Simulation summary

[PBEsol on HSE06 geometries] Al2O3/Si(001) stack, O vacancy (charge 0; 4.3 Å into the amorphous Al2O3 from the interface; nearest its centre are Al at 1.5 Å, Al at 1.6 Å and Al at 1.8 Å) in a stack (remark: atoms' shifts narrowly missed their lab check; one small model of the interface): defect-induced O 1s BE shift in the initial-state approximation (one atom, 2.9 Å from the defect center) = 0.13 eV, defect-induced Al 2p BE shift in the initial-state approximation (one atom, 2.9 Å from the defect center) = -0.05 eV, initial-state O 1s core-level shift (CLS) in binding energy due to the defect for a single atom at 3.0 Å from its centre (lower in value of 2 inequivalent sites there) = -0.16 eV, defect-induced initial-state O 1s binding-energy shift for one atom 3.0 Å from the defect center (higher-valued of 2 site types at that distance) = 0.09 eV, defect-induced Al 2p BE shift in the initial-state approximation (one atom, 3.1 Å from the defect center) = 0.05 eV, initial-state O 1s core-level shift (CLS) in binding energy due to the defect for a single atom at 3.3 Å from its centre (lower in value of 2 inequivalent sites there) = -0.14 eV